DFT results

[the Bethe-Salpeter equation (on r²SCAN's bands)] GaPSe2S2 [C2], gap: HSE06: binding energy of the lowest singlet exciton by the Bethe-Salpeter equation = 0.285 eV, separation of the lowest singlet from the first that isn't dark = 231 meV, height of the lowest singlet exciton above the lowest triplet = 231.9 meV
[the Bethe-Salpeter equation (on r²SCAN's bands)] willemite-type zinc germanate: binding energy of the lowest singlet exciton by the Bethe-Salpeter equation = 0.406 eV, best-polarised oscillator strength of the first bright exciton = 1.5 per nm³, total oscillator strength of the first bright exciton = 0.51 per nm³, separation of the lowest singlet from the first that isn't dark = 59 meV, height of the first bright exciton above the lowest singlet = 59 meV